Computed values

formula & case & functional & remark & calculated energy gap in an applied field of 0 V/nm [eV] & calculated energy gap in an applied field of 2 V/nm [eV] \\
\hline
4-layer stack of InSe in AbbA BccB CaaC AbbA stacking & notation starts at the bottom, capitals mark anions, subject to a perpendicular field D/ε0, positive when directed upward, structure kept fixed & HSE06 on r2SCAN+rVV10 geometries & not checked against measurements & 1.505 & 1.238 \\